LaFe [R-3m, rhombohedral] by MACE-MPA-0 (machine-learned potential) => wavenumber of the lowest-lying optical phonon at the Brillouin zone centre (negative if imaginary) 39.53 cm⁻¹